Simulation summary

Sc4RhZnGa2 [No. 166], neutral Zn monovacancy (V(Zn)), 32-atom supercell by r2SCAN meta-GGA → DOS near E_F (about ±0.4 eV) 0.544 states/eV per atom
Mo3Rh5 [Amm2], neutral Mo vacancy (site 2 of 3), 32-atom cell by HSE06 hybrid DFT → DOS near E_F (about ±0.4 eV) 0.549 states/eV per atom
Ba2TiTaO6 [No. 225] by r2SCAN meta-GGA (remark: doubtful) → DOS near E_F (about ±0.4 eV) 0.232 states/eV per atom
MgTi4SnC2 [No. 187], Sb substituting for Sn (Sb(Sn)), 1 in every 4 substituted by SCAN+rVV10 → DOS near E_F (about ±0.4 eV) 0.534 states/eV per atom
YPd4Al3 [No. 166] by DFT (PBEsol) → DOS near E_F (about ±0.4 eV) 0.415 states/eV per atom
Ba6AgN [No. 148], neutral N monovacancy (V(N)), 32-atom supercell by r2SCAN meta-GGA → DOS near E_F (about ±0.4 eV) 1.117 states/eV per atom
In4TeS [C2/m] by r2SCAN meta-GGA → DOS near E_F (about ±0.4 eV) 0.285 states/eV per atom
RuIrCuAl [No. 99] by HSE03 → DOS near E_F (about ±0.4 eV) 0.607 states/eV per atom
WHfTeS3 [Cm] by BEEF-vdW → DOS near E_F (about ±0.4 eV) 0.516 states/eV per atom
YPd9In2 [No. 123] by r²SCAN+rVV10 → DOS near E_F (about ±0.4 eV) 0.657 states/eV per atom
HfZrCN [No. 156], neutral Zr on the Hf site (Zr(Hf)) (site 1 of 3), 36-atom supercell by HSE06 hybrid DFT → DOS near E_F (about ±0.4 eV) 0.190 states/eV per atom
ordered Si0.5Sn0.375Ge0.125 [No. 215], neutral Si on the Ge site (Si(Ge)), 32-atom supercell by DFT (PBEsol) → DOS near E_F (about ±0.4 eV) 0.037 states/eV per atom